Simulation summary

With DFT (r2SCAN), we obtain for ReIn6O12 (space group R-3, #148) a net spin moment of 0.00 μ_B/atom.
With DFT (r2SCAN), we obtain for GaPd12La4 (space group Im-3m, #229) a mean Bader charge on lanthanum atoms of 1.55 e, a mean Bader charge on palladium atoms of -0.55 e and a mean Bader charge on gallium atoms of 0.36 e.
With r2SCAN+U, we obtain for CrFeCuO4 (space group P4_122, #91) a μ_Cu of -0.68 μB, a μ_Fe of 3.72 μB and a μ_Cr of -2.33 μB.
Calculations on Zn7CuNi4 (space group P-1, #2) with DFT (r2SCAN) yield a plasma frequency of 5.55 eV, an RMS Fermi velocity of 5.92 ×10⁵ m/s, a product of electrical resistivity ρ and carrier mean free path λ of 10.0 ×10⁻¹⁶ Ω m², a smallest principal plasma frequency of 4.73 eV, a plasma frequency along the direction where it is highest of 6.00 eV and a ρλ product along the best axis of 8.70 ×10⁻¹⁶ Ω m².
Calculations on KHgCo2Cl8 (space group P-1) with r2SCAN+U+rVV10 yield a formation energy of -1.01 eV per atom.
With hybrid DFT (HSE06), we obtain for VKP2O7 (space group P2_1/c, #14) a calculated band gap Eg of 3.23 eV.
Calculations on La2OSeF2 (space group P6_3/m, #176) with hybrid DFT (HSE06) yield a calculated Eg (direct) of 3.59 eV and a calculated Eg (with SOC) of 3.49 eV.
Calculations on Ni6TiGe (space group P4/mmm, #123) with DFT (r2SCAN) yield a bandwidth of hyperbolic dispersion of 0.00 eV and a mean imaginary part of the interband dielectric function from 800 to 2500 nm of 50.
With DFT (r2SCAN), we obtain for BaMg6Ag4 (space group P-6m2) (remark: metallic, and in good metals electrons carry most of the heat) an electronic contribution to the thermal conductivity at 300 K (Wiedemann–Franz law) of 32 W/mK, a B/G of 3.92, a longitudinal sound velocity vL of 3.66 km/s, a speed of sound (transverse waves) of 1.60 km/s, an average sound velocity of 1.80 km/s, a θD of 189 K and a glass limit of κ_lat of 0.47 W/mK.
Calculations on Sn3Zr5Si (space group P6_3/mcm, #193) with DFT (r2SCAN) yield a formation energy of -0.77 eV per atom.
With DFT (r2SCAN), we obtain for NaKRb2O2 (space group Ibam, #72) a Na–O nearest-neighbor distance of 2.42 Å, a K–O nearest-neighbor distance of 2.69 Å and a Rb–O nearest-neighbor distance of 2.78 Å.
Calculations on Sn2Zr (space group P6_222, #180) with DFT (r2SCAN) yield a formation energy of -0.43 eV per atom.
Calculations on Cu3NaTe2 (space group R-3m, #166) with DFT (r2SCAN) yield an energy offset between the first and second valence bands of 0.00 eV.
With r2SCAN+rVV10, we obtain for Zr6FeCl14 (space group Cmce, #64) a Fe–Zr nearest-neighbor distance of 2.38 Å and a Zr–Cl nearest-neighbor distance of 2.53 Å.
With DFT (r2SCAN), we obtain for BeCe2SiC (space group P2_1/m, #11) a net spin moment of 0.36 μ_B/atom.
Calculations on KAc2NpO8 (space group P2/m, #10) with r2SCAN shifted to the HSE06 gap yield a calculated offset of the absorption onset above the band gap of 0.66 eV, a direct absorption edge (α = 10 μm⁻¹) of 3.33 eV, a direct absorption coefficient at 589 nm of 0.00 per μm and a η_max of an ideal 0.5 μm thick solar cell (direct transitions only) of 4.1 %.